With r2SCAN, we obtain for tetragonal Ca2Ag3GaGe4 in P-4m2, no. 115 an absorption of a small sphere in water (400 to 700 nm) of 15 μm²/μm³ and an absorption of a small sphere in water (700 to 1350 nm) of 6.1 μm²/μm³.

Calculations on tetragonal ScCo2SiB in I4mm, no. 107 with r2SCAN yield an absorption of a small sphere in water (400 to 700 nm) of 18 μm²/μm³ and an absorption of a small sphere in water (700 to 1350 nm) of 5.5 μm²/μm³.

Calculations on hexagonal Sr2PdSi3 in P6/mmm, no. 191 with r2SCAN yield an absorption of a small sphere in water (400 to 700 nm) of 13 μm²/μm³ and an absorption of a small sphere in water (700 to 1350 nm) of 9.3 μm²/μm³.

With r2SCAN, we obtain for Hf3InC2 MAX phase an absorption of a small sphere in water (400 to 700 nm) of 15 μm²/μm³ and an absorption of a small sphere in water (700 to 1350 nm) of 6.5 μm²/μm³.

With r2SCAN, we obtain for Ti3Co2Pd in P4/mmm an absorption of a small sphere in water (400 to 700 nm) of 11 μm²/μm³ and an absorption of a small sphere in water (700 to 1350 nm) of 6.7 μm²/μm³.

Calculations on CsPdH2 in Cmcm with r2SCAN yield an absorption of a small sphere in water (400 to 700 nm) of 9.5 μm²/μm³ and an absorption of a small sphere in water (700 to 1350 nm) of 16 μm²/μm³.

Calculations on tetragonal Fe2NbGa in P4/mmm, no. 123 with r2SCAN yield an absorption of a small sphere in water (400 to 700 nm) of 11 μm²/μm³ and an absorption of a small sphere in water (700 to 1350 nm) of 3.0 μm²/μm³.

Calculations on tetragonal Ca2Pd4As3 in I-4m2, no. 119 with r2SCAN yield an absorption of a small sphere in water (400 to 700 nm) of 22 μm²/μm³ and an absorption of a small sphere in water (700 to 1350 nm) of 7.8 μm²/μm³.

With r2SCAN, we obtain for tetragonal Ti2Te in I4/mmm, no. 139 an absorption of a small sphere in water (400 to 700 nm) of 11 μm²/μm³ and an absorption of a small sphere in water (700 to 1350 nm) of 4.6 μm²/μm³.

Calculations on orthorhombic Cu2ZnAl in Pmm2, no. 25 with r2SCAN yield an absorption of a small sphere in water (400 to 700 nm) of 12 μm²/μm³ and an absorption of a small sphere in water (700 to 1350 nm) of 5.4 μm²/μm³.

With r2SCAN, we obtain for MgHfTa in Cmme an absorption of a small sphere in water (400 to 700 nm) of 16 μm²/μm³ and an absorption of a small sphere in water (700 to 1350 nm) of 4.6 μm²/μm³.

With r2SCAN, we obtain for hexagonal Hf6WBi2 in P-62m, no. 189 an absorption of a small sphere in water (400 to 700 nm) of 12 μm²/μm³ and an absorption of a small sphere in water (700 to 1350 nm) of 4.5 μm²/μm³.

With r²SCAN+rVV10, we obtain for trigonal Ba6PdPt2 in P-31m, no. 162 an absorption of a small sphere in water (400 to 700 nm) of 32 μm²/μm³ and an absorption of a small sphere in water (700 to 1350 nm) of 11 μm²/μm³.

With r2SCAN, we obtain for tetragonal Li4Ag4Au in I4/mmm, no. 139 an absorption of a small sphere in water (400 to 700 nm) of 40 μm²/μm³ and an absorption of a small sphere in water (700 to 1350 nm) of 2.1 μm²/μm³.

With r2SCAN, we obtain for orthorhombic LaMgGa2 in Pnma, no. 62 an absorption of a small sphere in water (400 to 700 nm) of 15 μm²/μm³ and an absorption of a small sphere in water (700 to 1350 nm) of 6.1 μm²/μm³.

With r2SCAN, we obtain for rhombohedral Y2Ga2Te in R-3m, no. 166 an absorption of a small sphere in water (400 to 700 nm) of 14 μm²/μm³ and an absorption of a small sphere in water (700 to 1350 nm) of 4.7 μm²/μm³.

With r2SCAN, we obtain for orthorhombic Y4RhPt3 in Pmm2, no. 25 an absorption of a small sphere in water (400 to 700 nm) of 15 μm²/μm³ and an absorption of a small sphere in water (700 to 1350 nm) of 6.5 μm²/μm³.

Calculations on Nb6MoRu5 in Immm with r2SCAN yield an absorption of a small sphere in water (400 to 700 nm) of 7.4 μm²/μm³ and an absorption of a small sphere in water (700 to 1350 nm) of 4.1 μm²/μm³.

Calculations on cubic LuNi4Sn in F-43m, no. 216 with r2SCAN yield an absorption of a small sphere in water (400 to 700 nm) of 14 μm²/μm³ and an absorption of a small sphere in water (700 to 1350 nm) of 6.4 μm²/μm³.

With r2SCAN, we obtain for tetragonal Hf4Ag3Au in P4mm, no. 99 an absorption of a small sphere in water (400 to 700 nm) of 11 μm²/μm³ and an absorption of a small sphere in water (700 to 1350 nm) of 4.1 μm²/μm³.

With r2SCAN, we obtain for Ti5Si2C3 MAX phase an absorption of a small sphere in water (400 to 700 nm) of 13 μm²/μm³ and an absorption of a small sphere in water (700 to 1350 nm) of 5.3 μm²/μm³.

Calculations on Sr2MgIn4Ga3 in P-4m2 with r2SCAN yield an absorption of a small sphere in water (400 to 700 nm) of 12 μm²/μm³ and an absorption of a small sphere in water (700 to 1350 nm) of 4.6 μm²/μm³.

With r2SCAN, we obtain for Sr3Mg2Al9 in Immm an absorption of a small sphere in water (400 to 700 nm) of 11 μm²/μm³ and an absorption of a small sphere in water (700 to 1350 nm) of 4.6 μm²/μm³.

With r2SCAN, we obtain for orthorhombic SrCa2Al4 in Immm, no. 71 an absorption of a small sphere in water (400 to 700 nm) of 26 μm²/μm³ and an absorption of a small sphere in water (700 to 1350 nm) of 5.1 μm²/μm³.

With r2SCAN, we obtain for orthorhombic Sc6Pd5Bi in Immm, no. 71 an absorption of a small sphere in water (400 to 700 nm) of 22 μm²/μm³ and an absorption of a small sphere in water (700 to 1350 nm) of 9.3 μm²/μm³.

Calculations on tetragonal VCrMn in P4mm, no. 99 with r2SCAN yield an absorption of a small sphere in water (400 to 700 nm) of 9.8 μm²/μm³ and an absorption of a small sphere in water (700 to 1350 nm) of 3.9 μm²/μm³.

With r2SCAN, we obtain for orthorhombic ZrRhAl in Pnma, no. 62 an absorption of a small sphere in water (400 to 700 nm) of 13 μm²/μm³ and an absorption of a small sphere in water (700 to 1350 nm) of 4.8 μm²/μm³.

Calculations on tetragonal Y2CoGa4Ge2 in I4/mmm, no. 139 with r2SCAN yield an absorption of a small sphere in water (400 to 700 nm) of 10 μm²/μm³ and an absorption of a small sphere in water (700 to 1350 nm) of 4.7 μm²/μm³.

With r2SCAN, we obtain for cubic Nb3Zn3C in Fd-3m, no. 227 an absorption of a small sphere in water (400 to 700 nm) of 13 μm²/μm³ and an absorption of a small sphere in water (700 to 1350 nm) of 4.8 μm²/μm³.

Calculations on Ba2AgAl4Si3 in P-4m2 with r2SCAN yield an absorption of a small sphere in water (400 to 700 nm) of 13 μm²/μm³ and an absorption of a small sphere in water (700 to 1350 nm) of 5.1 μm²/μm³.

Calculations on orthorhombic La2AuGe3 in Fmmm, no. 69 with r2SCAN yield an absorption of a small sphere in water (400 to 700 nm) of 14 μm²/μm³ and an absorption of a small sphere in water (700 to 1350 nm) of 5.8 μm²/μm³.

With r2SCAN, we obtain for trigonal La2Pd3PtIn2 in P3m1, no. 156 an absorption of a small sphere in water (400 to 700 nm) of 24 μm²/μm³ and an absorption of a small sphere in water (700 to 1350 nm) of 5.7 μm²/μm³.